Simulation summary

At the r2SCAN + harmonic transition-state theory level, O vacancy near the amorphous HfO2/amorphous InGaZnO4 interface (0.5 Å into the amorphous InGaZnO4 from interface 2, total charge +2, reaction: H in the O vacancy + H on a nearby anion → the vacancy + H2) (remark: one path at one site in one model; the reactants have a lower arrangement; only H's modes are counted; no tunnelling; not checked against measurements) shows a KIE (kH/kD) of the forward reaction at 125 °C of 2.3 and a KIE (kH/kD) of the forward reaction at 400 °C of 1.9.
According to r2SCAN + harmonic transition-state theory, Si dangling bond back-bonded to one Ge, one O and one Si near the interface of HfO2/SiO2 on Si0.5Ge0.5(001) pseudomorphically strained to Si (0.4 Å into the Si0.5Ge0.5 from interface 4, the lower (001) face of Si0.5Ge0.5 against SiO2, total charge 0, reaction: Si-H → bare Si + H in a nearby bond) (remark: one path at one site in one model; the bonds that change differ from those named; only H's modes are counted; no tunnelling; the same calculation in HSE06 missed its lab check) has a KIE (kH/kD) of the forward reaction at 125 °C of 1.9, a KIE (kH/kD) of the forward reaction at 400 °C of 1.6, a KIE (kH/kD) of the reverse reaction at 125 °C of 2.0 and a KIE (kH/kD) of the reverse reaction at 400 °C of 1.6.
According to r2SCAN + harmonic transition-state theory, an As DB (backed by 2 Ga) near the Al2O3/GaAs(001) interface (As-terminated GaAs) (0.7 Å into the GaAs from interface 1, the upper As-terminated (001) face of GaAs against Al2O3, total charge +1, reaction: As-H + H on an anion → bare As + H2) (remark: one path at one site in one model; the bonds that change differ from those named; only H's modes are counted; no tunnelling; not checked against measurements) has a KIE (kH/kD) of the forward reaction at 125 °C of 3.4, a KIE (kH/kD) of the forward reaction at 400 °C of 2.3, a KIE (kH/kD) of the reverse reaction at 125 °C of 2.4 and a KIE (kH/kD) of the reverse reaction at 400 °C of 2.2.
At the r2SCAN + harmonic transition-state theory level, normal Si-O bond near the interface of a-La2O3 on a-SiO2 (2.7 Å into the amorphous SiO2 from interface 1, total charge 0, reaction: Si-O + H2 → Si-H + H-O) (remark: one path at one site in one model; may include a change elsewhere in the stack; only H's modes are counted; no tunnelling; not checked against measurements) shows a KIE (kH/kD) of the forward reaction at 125 °C of 1.7, a KIE (kH/kD) of the forward reaction at 400 °C of 1.8, a KIE (kH/kD) of the reverse reaction at 125 °C of 3.1 and a KIE (kH/kD) of the reverse reaction at 400 °C of 2.0.